LAK on r2SCAN geometries gives an In atom (bonded to 5 O; 3.88 Å from the defect) at interstitial H (charge +1; as a hydroxyl; nearest metals Zn at 2.4 Å, Zn at 2.5 Å, In at 2.7 Å, Ga at 3.5 Å and In at 3.6 Å) in underdense amorphous InGaZnO4 of density 5.24 g/cm³ (remark: such values missed their lab check, which had only other elements; a learned potential made the glass) a quadrupole coupling C_Q of ¹¹⁵In of 129 MHz.
transition-state theory on ωB97M-V//r2SCAN+rVV10 predicts that (benzene)(1,3-cyclohexadiene)ruthenium adsorbed on a full inhibitor layer of bis(dimethylamino)dimethylsilane (bound by SiMe2(NMe2)2 + H* → SiC4H12N* + C2H7N; 0.7 per nm²) on methylated amorphous SiO2 with 2.8 Si-CH3/nm² and 1.4 OH/nm² (model of SiOCH) (supercell area of 1.45 nm²) (remark: not checked against measurements; one patch of a glass that a learned potential made; the slab may have a lower form; with estimated vibrations) has a Arrhenius activation energy of molecular desorption (250 °C) of 0.66 eV, a log10 of the rate constant of molecular desorption in s⁻¹ (150 °C) of 10.1, a log10 of the rate constant of molecular desorption in s⁻¹ (250 °C) of 11.6 and a log10 of the rate constant of molecular desorption in s⁻¹ (350 °C) of 12.6.